formula; case; functional; Bader atomic charge of the reacting zirconium atom in the transition-state structure [e]; Bader atomic charge of the reacting fluorine atom in the transition-state structure [e]; Bader atomic charge of the reacting aluminum atom in the transition-state structure [e]; Bader atomic charge of the reacting chlorine atom in the transition-state structure [e]
ZrF4(-111) in the β phase; ligand transfer F* + AlCl(CH3)2 → Cl* + AlF(CH3)2, which hands Cl to a top Zr atom (originally bonded to 6 F), 1.80 nm² cell; r2SCAN+rVV10; 2.83; -0.87; 2.40; -0.62